Relaxed structures from a DFT study of O3 adsorbed on Rh(211) precovered with 1.7 (Cp) per nm²

They can include metastable forms and reference structures, such as a clean host or a free molecule. Learned potentials proposed many of the starting structures, and made any amorphous part.

A slab (C15H15Rh120), relaxed in rev-vdW-DF2 with the first 60 atoms held:
150
Lattice="13.4753 0 0 -2.6951 13.2031 0 0 0 25" pbc="T T F"
Rh 6.738 0 6
Rh -0.27 1.32 6
Rh 6.199 2.641 6
Rh -0.808 3.961 6
Rh 5.66 5.281 6
Rh -1.347 6.601 6
Rh 5.121 7.922 6
Rh -1.887 9.242 6
Rh 4.582 10.562 6
Rh -2.426 11.883 6
Rh 2.156 0.44 6.778
Rh 8.624 1.76 6.778
Rh 1.617 3.081 6.778
Rh 8.085 4.401 6.778
Rh 1.078 5.721 6.778
Rh 7.546 7.042 6.778
Rh 0.539 8.362 6.778
Rh 7.007 9.682 6.778
Rh 0 11.002 6.778
Rh 6.468 12.323 6.778
Rh 11.05 0.88 7.556
Rh 4.043 2.2 7.556
Rh 10.511 3.521 7.556
Rh 3.504 4.841 7.556
Rh 9.972 6.161 7.556
Rh 2.965 7.482 7.556
Rh 9.433 8.802 7.556
Rh 2.426 10.122 7.556
Rh 8.894 11.443 7.556
Rh 1.887 12.763 7.556
Rh 0 0 8.334
Rh 6.468 1.32 8.334
Rh -0.539 2.641 8.334
Rh 5.929 3.961 8.334
Rh -1.078 5.281 8.334
Rh 5.39 6.601 8.334
Rh -1.617 7.922 8.334
Rh 4.851 9.242 8.334
Rh -2.156 10.562 8.334
Rh 4.312 11.883 8.334
Rh 8.894 0.44 9.112
Rh 1.887 1.76 9.112
Rh 8.355 3.081 9.112
Rh 1.347 4.401 9.112
Rh 7.816 5.721 9.112
Rh 0.808 7.042 9.112
Rh 7.277 8.362 9.112
Rh 0.27 9.682 9.112
Rh 6.738 11.002 9.112
Rh -0.269 12.323 9.112
Rh 4.312 0.88 9.89
Rh 10.78 2.2 9.89
Rh 3.773 3.521 9.89
Rh 10.241 4.841 9.89
Rh 3.234 6.161 9.89
Rh 9.702 7.482 9.89
Rh 2.695 8.802 9.89
Rh 9.163 10.122 9.89
Rh 2.156 11.443 9.89
Rh 8.624 12.763 9.89
Rh 13.19 1.313 10.655
Rh 6.176 2.636 10.658
Rh 12.648 3.961 10.654
Rh 5.639 5.282 10.663
Rh 12.114 6.603 10.661
Rh 5.108 7.92 10.664
Rh 11.579 9.24 10.669
Rh 4.565 10.554 10.668
Rh 11.036 11.877 10.66
Rh 4.028 13.201 10.654
Rh 2.136 0.41 11.426
Rh 8.599 1.756 11.388
Rh 1.586 3.074 11.398
Rh 8.051 4.406 11.397
Rh 1.051 5.731 11.413
Rh 7.529 7.051 11.414
Rh 0.531 8.358 11.419
Rh 6.994 9.665 11.413
Rh -0.015 11.006 11.427
Rh 6.444 12.305 11.396
Rh 11.046 0.868 12.175
Rh 4.04 2.183 12.191
Rh 10.501 3.528 12.173
Rh 3.503 4.853 12.192
Rh 9.969 6.183 12.198
Rh 2.967 7.485 12.192
Rh 9.438 8.803 12.196
Rh 2.43 10.121 12.22
Rh 8.899 11.422 12.198
Rh 1.887 12.759 12.183
Rh 6.468 1.314 13.036
Rh 12.912 2.64 13.026
Rh 5.922 3.955 13.034
Rh 12.382 5.285 13.037
Rh 5.395 6.609 13.033
Rh -1.615 7.924 13.033
Rh 4.853 9.244 13.039
Rh 11.314 10.563 13.027
Rh 4.309 11.892 13.027
Rh 10.765 13.198 13.024
Rh 8.871 0.448 13.692
Rh 1.842 1.782 13.666
Rh 8.336 3.066 13.692
Rh 1.318 4.37 13.67
Rh 7.801 5.684 13.68
Rh 0.245 9.68 13.668
Rh 6.71 11.031 13.681
Rh 0.75 7.007 13.819
Rh 7.225 8.351 13.825
Rh -0.332 12.325 13.896
Rh 10.721 2.187 14.409
Rh 3.712 3.511 14.394
Rh 10.188 4.793 14.41
Rh 2.147 11.455 14.444
Rh 8.556 12.784 14.411
Rh 4.257 0.914 14.468
Rh 3.178 6.118 14.464
Rh 9.644 7.443 14.476
Rh 2.62 8.772 14.476
Rh 9.092 10.134 14.478
C 0.891 6.947 15.979
C 7.349 8.37 15.986
C -0.162 11.682 16.031
C -0.647 13.029 15.987
H 1.002 0.112 16.1
H -0.801 10.81 16.181
C 3.173 0.726 16.312
C 1.994 6.002 16.27
H -0.141 6.698 16.252
C 8.422 7.39 16.273
H 6.31 8.152 16.258
C 1.442 8.288 16.254
C 7.94 9.697 16.272
C 1.282 11.708 16.348
H 0.8 9.12 16.537
C 1.647 13.115 16.511
H 1.815 4.967 16.562
H 8.213 6.36 16.562
C 3.18 6.75 16.576
C 9.632 8.1 16.579
C 2.837 8.173 16.573
C 9.332 9.532 16.579
H 7.335 10.558 16.558
H 3.02 1.711 16.755
H 5.252 0.237 17.014
H 1.746 10.938 16.971
H 4.074 6.35 17.054
H 10.508 7.673 17.069
H 3.443 8.933 17.07
H 9.96 10.274 17.074
